Calculated properties

Compound  Symmetry  Case  Functional  Average distance between the defect O and its 3 neighbouring Ga atoms in a supercell of 64 lattice sites sampled at a single k-point [angstrom]
zinc blende gallium phosphide  F-43m  vacant Ga site complexed with an O dopant on a P site (Va_Ga–O_P), 0 charge state, C_3v configuration  PBEsol at r²SCAN's lattice  1.991